DFT results

| Formula | Case | Method | Remark | Electron barrier (interface that the polarization points away from) [eV] | Electron barrier (interface that the polarization points toward) [eV] | Hole barrier (interface that the polarization points away from) [eV] | Hole barrier (interface that the polarization points toward) [eV] |
|---|---|---|---|---|---|---|---|
| slab of Pca2_1 Hf0.5Zr0.5O2(111) in contact on both sides with the (111) surface of short-circuited iridium electrodes | 6 cation planes thick, ordered alloy, fcc Ir strained to fit the film, abrupt single-domain model, polarization counted from cubic fluorite, with 1/2 O added for each outermost cation at its top interface, polarized away from the top interface | r2SCAN+rVV10 | the same calculation in HSE06 missed its lab check | 2.92 | 2.31 | 1.64 | 2.25 |